Simulation summary

vdW-DF-cx gives Fe2Co2Ni (space group No. 107) a computed band gap of 0.0 eV. WC gives an atomically thin sheet of WSSe a computed band gap of 1.8 eV. In experiments on WO3 (phase not stated), the band gap is 2.6 eV (direct). GGA-PBE predicts that tungsten trioxide (space group No. 221) has a computed band gap of 0.6 eV. revPBE predicts that Al8P3NAs4 (space group No. 160) has a computed band gap of 0.0 eV. HSE06@PBE gives cristobalite-type boron arsenate (space group No. 82) ((110) plane strained biaxially by +1%) a computed band gap of 6.5 eV. When unstrained LiNbO3 (R3c) is measured, the optical gap is 3.81 eV (powder, direct allowed Tauc fit, UV-Visible Tauc plot). GGA-PBEsol predicts that rhombohedral lithium niobate (space group No. 161) (-1.5% biaxial strain parallel to (10-10), zero out-of-plane strain) has a computed band gap of 3.5 eV. GFN1-xTB (tight binding) gives Mo3ReS8 (space group Pmm2) (+3% uniaxial strain along [100], other dimensions held) (remark: doubtful: it relaxed to a cell whose proportions differ from the given one's by over 8%) a computed band gap of 0.0 eV. LAK gives Ba3Ca3GaBiO2 (space group P-4m2) a computed band gap of 0.0 eV. r2SCAN meta-GGA gives Zr2V3C2N3 (space group No. 107) (in the Zr2Nb3C2N3 lattice) a computed band gap of 0.0 eV. vdW-DF-C09 gives FeCoO2 (space group No. 156) (under uniaxial strain of +0.75% in the [0001] direction) a computed band gap of 0.0 eV. PBE+D4 gives AgCd2AlTe4 (space group No. 38) a computed band gap of 0.2 eV. GGA-PBEsol gives Si2GeSn (space group No. 6) ((010) plane strained biaxially by +1.5%) a computed band gap of 0.0 eV.